Task: estimate the r2SCAN with HSE06 band edges result for Sr on Hf's site in Sr7Hf(BO3)6 [R-3] (remark: further charges may be stable).
Answer: average phonon energy ⟨ħω⟩ for electron trapping at a defect of charge -1 78 meV and emission FWHM at 300 K for electron capture in charge state -1 0.74 eV